DFT results

We ran r2SCAN on HSE06 geometries on a carbon–fluorine defect pair (C_O–F_O) in monoclinic HfO2 (space group P21/c, no. 14) (charge 0, spin 1/2, on the O site with 4 Hf at a mean 2.20 Å and the O site with 3 Hf at a mean 2.08 Å, about C1 symmetry, nucleus: Hf with 5 O at 2.02 to 2.27 Å, 1 C at 2.19 Å and 1 F at 2.34 Å, 2.19 Å from the atom with the most spin) (remark: this charge is never the stable one; the isotropic part lacks core polarization) and found that its Hf-177 isotropic HFCC is 26.3 MHz and its ¹⁷⁷Hf dipolar HFC A_dip (A∥ = A_iso + 2A_dip) is 5.06 MHz.